ScInSiGeO7 (P1, triclinic) was studied in r2SCAN (remark: doubtful: the cell and its end members may not have kept one structure), where its ΔH_mix relative to ScInSi2O7 (C2) and ScInGe2O7 (C2) equals 5.158 meV per atom.